Formula; Method; Remark; Result
a-(ZrO₂)₀.₉₄₇(Ta₂O₅)₀.₀₅₃; r²SCAN+rVV10; a learned potential made the glass; "Cahill-Pohl minimum thermal conductivity at 300 K 1.0 W/(m K); Cahill-Pohl minimum thermal conductivity at high temperature 1.2 W/(m K); longitudinal speed of sound 5.63 km/s; transverse speed of sound 2.92 km/s"
a-(SiO₂)₀.₇₂₆(Al₂O₃)₀.₂₇₄; r²SCAN+rVV10; a learned potential made the glass; density 2.49 g/cm³
amorphous Fe₆₈W₁₂Hf₁₁P₉ alloy; r²SCAN; "a learned potential made the glass; this method failed its lab check"; vibrational thermal conductivity at 300 K 0.56 W/(m K)
a-(Ta₂O₅)₀.₇₇(Y₂O₃)₀.₂₃; r²SCAN+rVV10; a learned potential made the glass; "Cahill-Pohl minimum thermal conductivity at 300 K 0.79 W/(m K); Cahill-Pohl minimum thermal conductivity at high temperature 0.86 W/(m K); longitudinal speed of sound 4.24 km/s; transverse speed of sound 2.21 km/s"
amorphous Si53Mg32Al15 oxide; r²SCAN; a learned potential made the glass; calculated gap with tail states 4.392 eV
amorphous 46.6CaO–22.7B2O3–30.7SiO2 (mol%); r²SCAN+rVV10; a learned potential made the glass; "harmonic heat capacity (100 K) 0.314 J/(g K); harmonic heat capacity (150 K) 0.471 J/(g K); harmonic heat capacity (200 K) 0.594 J/(g K); harmonic heat capacity (250 K) 0.693 J/(g K); harmonic heat capacity (300 K) 0.774 J/(g K); harmonic heat capacity (400 K) 0.897 J/(g K)"
amorphous In68Sn21Zn11 oxide; r²SCAN+rVV10; a learned potential made the glass; "density 6.653 g/cm³; Young's modulus 97.699 GPa; mean coordination of the cations 5.389; mean bond length 2.117 Å; formation energy -1.739 eV/atom"
a-(Al₂O₃)₀.₆₂₆(SiO₂)₀.₃₇₄; r²SCAN with HSE06's shift; a learned potential made the glass; "calculated Tauc gap 5.900 eV; refractive index at 633 nm 1.630"
a-(La₂O₃)₀.₄₁₈(SiO₂)₀.₄₂₆(ZrO₂)₀.₁₅₆; r²SCAN+rVV10; "a learned potential made the glass; this method failed its lab check; its conductivities tend to be low"; Allen-Feldman thermal conductivity (600 K) 0.756 W/(m K)
amorphous Ge42As27Se31; r²SCAN with HSE06's shift; a learned potential made the glass; refractive index at 1550 nm 4.058
amorphous Al68Mg32 oxynitride with 17% N; r²SCAN+rVV10; a learned potential made the glass; "mean Born charge (Al) 2.56 e; mean Born charge (Mg) 2.01 e; mean Born charge (N) -2.16 e; mean Born charge (O) -1.88 e"
a-B₂₈C₆₅H₇ (at.%, density 3.063 g/cm³); r²SCAN+rVV10; "a learned potential made the glass; the glass is under strong stress"; pressure 29.6 GPa